First-principles data

With PBEsol, we obtain for Co substituting for Al at the coincidence interface of RuAl(110) with Si-terminated 3C-SiC(111) (one solute atom per 1.64 nm², matched at 13:20 surface cells, rotated by 16.1°, SiC strained by 0.8% and -1.3%) (remark: not checked against measurements; an idealized interface, with no sites tried inside the SiC) a lowest segregation energy, referenced to a substitutional site in bulk RuAl (negative values favour segregation) of -0.83 eV. Calculations on F in an interstitial position (F_i) in HfB2 in No. 191 (most stable site, F next to 3 Hf and 8 B, F taken from F2 gas) with RPBE on rescaled r²SCAN geometries (remark: not checked against measurements) yield a solution energy E_sol excluding zero-point energy of 3.61 eV and an E_sol incl. r2SCAN ZPE of 3.67 eV.